DFT results

PBE0-D3(BJ) on r2SCAN+rVV10 geometries gives the reaction Zr-O + HBr → Zr-Br + H-O of one molecule with one Zr-O bond in ZrO2 (amorphous) (attack at the Zr of one ZrO7 unit, 2.05 Å bond taken as typical, leaving O shared by 3 Zr at 98° and 140° to this bond) (remark: a learned potential made the glass; the molecule falls apart with no barrier; the attacked bond doesn't fully break) a computed product-state energy gap of the cell at the Gamma point of 5.44 eV. r2SCAN ΔSCF predicts that a-InZnO (In:Zn = 5:1) (pristine, quenched model 7) (remark: such values missed their lab check; a learned potential made the glass) has a change in the average core-level separation Eb(O 1s) − Eb(In 3d) compared with the In2O3 crystal of -0.12 eV and a change in the average core-level separation Eb(O 1s) − Eb(Zn 2p) compared with the ZnO crystal of -0.55 eV. PBEsol predicts that the band of the Zn-C stretch of CH2 bonded to C and Zn (mixed with the Ga-O stretch of O bonded to Ga, In and Zn; one mode per cell) at the reacting site before the step O-H* + O-ZnEt* → (O)2Zn* + C2H6 (earlier: ZnEt2 binds at O-H and loses Et as C2H6) on OH-terminated amorphous InGaZnO4 (6.9 OH nm⁻²) (lateral cell size 1.2 nm²) (remark: such values missed their lab check in r2SCAN+rVV10; one small patch, and a learned potential made the glass) has an ω_harm of 531 cm^-1. r2SCAN + transition-state theory with a kT/h prefactor gives near-interface Ge dangling bond (back bonds: 2 Ge, 1 O) in HfO2 on Ge(001) (0.4 Å into the Ge from interface 2, the lower (001) face of Ge against HfO2, total charge 0, reaction: Ge-H + H′2 → Ge-H′ + HH′) (remark: one path at one site in one model; an end point may not be fully relaxed; more than one step, with one saddle converged; not checked against measurements) a log10 k_−1 (k_−1 in s⁻¹, reverse step, ZPE-corrected) at 125 °C of 5.5 and a log10 k_−1 (k_−1 in s⁻¹, reverse step, ZPE-corrected) at 400 °C of 8.8. optB86b-vdW on r2SCAN geometries predicts that the Be_C defect in tantalum hemicarbide (space group P-3m1, #164) (remark: not checked against measurements) has a Be impurity formation energy, referenced to bulk Be and diamond of 3.43 eV. PBE0-D3(BJ)//ωB97X-D3(BJ) predicts that the gas-phase conversion of W(NH2)Cl4 to W(NH2)2Cl3 via protonolysis by NH3 with release of HCl (remark: the same calculation in ωB97M-V missed its lab check on transition metals' reaction enthalpies; strong spin-orbit coupling is left out) has an enthalpy of reaction at 298 K of 17.1 kJ mol⁻¹. PBEsol predicts that the band of the Si-O stretch of OH bonded to Si (mixed with the bend of OH bonded to Si; motion of the slab's own bonds; 5 modes per cell) at the reacting site before the step O-H* + Ru(EtCp)(dmpd) → O-Ru(EtCp)* + Hdmpd (dmpd = 2,4-dimethylpentadienyl) on α-cristobalite SiO2(101) surface with 4.9 single silanol groups per nm² (lateral cell size 1.6 nm²) has an average bond length for the stretching mode of 1.641 Å. r2SCAN predicts that an O atom (neighbours Zn at 1.99 Å (which has 5 O), Zn at 2.05 Å (4 O), In at 2.06 Å (4 O), Zn at 2.07 Å (5 O); 2.98 Å from the defect) at an O vacancy holding one H (charge +1; as H on metal; the missing O was bonded to 2 In and 2 Zn; nearest metals Zn at 1.9 Å, In at 2.3 Å, Zn at 2.6 Å, In at 2.7 Å and Zn at 3.1 Å) in amorphous In-Zn oxide (In:Zn = 1:2) (remark: such values missed their lab check; a learned potential made the glass) has a ¹⁷O quadrupolar coupling constant C_Q of -3.54 MHz and an electric-field-gradient (EFG) asymmetry η of 0.44.